{"compound": "AlAs0.1875P0.25Sb0.5625/In0.9375Al0.0625P on InP(001)", "method": "HSE06+SOC", "electron barrier from the first layer into the second [eV]": -0.409, "hole barrier from the first layer into the second [eV]": 0.455, "calculated first layer's gap [eV]": 1.437, "calculated second layer's gap [eV]": 1.483}